tetragonal Mn3NTa3 in I41md, No. 109 was studied in r²SCAN, where its logarithmic volume derivative of the magnetic moment equals 2.02 and its bulk modulus −V(∂P/∂V) equals 168 GPa.
Within r²SCAN+rVV10, triclinic CdCl8Sn2Sr in P-1, No. 2 is found to have a zz component of the Sr electric-field-gradient tensor in its principal axis system of 4.62 ×10²¹ V/m², an EFG asymmetry parameter η at the Sr site of 0.55, a size of the Sr NMR quadrupolar coupling CQ of 34.1 MHz, a highest nuclear quadrupole resonance frequency of strontium of 5.54 MHz, a zz component of the Cd electric-field-gradient tensor in its principal axis system of -2.27 ×10²¹ V/m² and an EFG asymmetry parameter η at the Cd site of 0.49.
monoclinic Ag3CoF6 in P21/c, No. 14 was studied in r²SCAN+U, where its net magnetic moment μ equals 0.00 μB per atom.
Within r²SCAN+rVV10, monoclinic Ba2P2Si in P21/c, No. 14 is found to have an electron effective mass of 0.47 m0.